At the r²SCAN level, PtZn2O4 in Imma shows a dE_g/dT near 300 K (fixed lattice, r2SCAN phonons) of -0.309 meV/K.